With r²SCAN, we obtain for As substituting for P (As_P) (site 2 of 4) in rhombohedral Ga5P4Sb (R3m) (on 1 of 16 sublattice sites) a calculated widest gap near the Fermi level of 0.219 eV and a calculated gap between filled and empty levels of 0.219 eV.
With GGA-PBEsol, we obtain for orthorhombic Hf3Ir3Co3AlIn2 (Imm2) an energy of mixing from HfIrCoAl and HfIrCoIn in the F-43m structure of -1.477 meV/atom, a Poisson's ratio (Hill average) of 0.329, a longitudinal speed of sound in a polycrystal of 4.627 km/s, a transverse speed of sound in a polycrystal of 2.336 km/s and an elastic Debye temperature of 313.4 K.
Calculations on the (11-20) surface of rhombohedral In3GaTe4 (R-3m) (8.6 Å thick) with r²SCAN yield a calculated band gap of 0.00 eV.
Calculations on trigonal Mo3VS5Se3 (P3m1) with HSE06+D3(BJ) yield a density of states within about 0.4 eV of the Fermi level of 0.044 states/eV per atom, a spin polarisation near the Fermi level of 10.36 % and a largest spin moment on one atom of 1.126 μB.
With GGA-PBEsol, we obtain for Fe substituting for Si (next to 2 Si and 6 Zr) in ZrSi2 (Cmcm) (1 in 36) a density of states within about 0.4 eV of the Fermi level of 0.263 states/eV per atom, a spin polarisation near the Fermi level of -7.01 %, a net spin moment of the cell of 2.905 μB and a largest spin moment on one atom of 2.388 μB.
With CAM-B3LYP, we obtain for Br substituting for O (next to 2 Sc and 1 Ta) in wolframite-type ScTaO4 (P2/c) (1 in 16) (remark: doubtful: differences from other cells or methods may come from unequal k-meshes, smearings or other settings) a largest spin moment on one atom of 0.399 μB.
With r²SCAN, we obtain for a neutral Sc vacancy in ScHfGa6 (P4/mmm) (32-atom cell) a mean outward shift of the defect site's first shell of neighbours of -0.112 Å and a largest shift of a host atom of 0.118 Å.
Calculations on rhombohedral Pd6Ga6Al2Cd (R-3) with MACE-MPA-0 (machine-learned potential) yield a formation energy of -0.55 eV/atom.